Computed values

AlN(101̄0) with one OH adsorbed at each top-layer Al site and one H at each top-layer N site, C atom (bonded to 3 H and N; one of 8 alike) of intact adsorbed Hf(NMe2)4, coverage 1.08 × 10¹⁴ cm⁻² by PBEsol ΔSCF on r2SCAN+rVV10 geometries (remark: its lab check passed, but had no case like this; the surface is metastable, as it has a lower form; at best metastable, as a reacted form is lower) -> BE(C 1s) relative to E_vac of the surface prior to adsorption (single-line experimental calibration) 289.89 eV
clean Ru(0001), band of the torsion of CH3 bonded to N (6 modes per cell) at the reacting site after the step Ti(NMe2)4 → Ti(NMe2)3* + NMe2*, slab model with a cell area of 1.0 nm² by r2SCAN+rVV10 (remark: the product may have lower forms) -> relative contribution of the named vibration to the band 46 %